First-principles data

Pd2CuSn (Pmmn) was studied in DFT-PBEsol, where its DOS near E$_{F}$ (about ±0.2 eV) equals 0.387 states/eV per atom and its relative total energy (Pmma phase taken as zero) equals -54.79 meV/atom.

Within DFT-r2SCAN, Hf3ZrIn2C2 (P3m1) is found to have a cell parameter a of 3.322 angstrom, a unit cell dimension c of 14.85 angstrom, a crystal density of 10.30 g cm⁻³ and an average nearest-neighbor distance of 2.486 angstrom.

Ca$_{4}$TiN$_{4}$ (P$\bar{1}$) was studied in DFT-PBEsol, where its CBM effective mass equals 0.51 m_0.

Ti$_{4}$NiAg (P4/mmm) (+2% biaxial strain parallel to (110)) was studied in EAM (force field), where its volume per atom equals 16.9 Å^3/atom.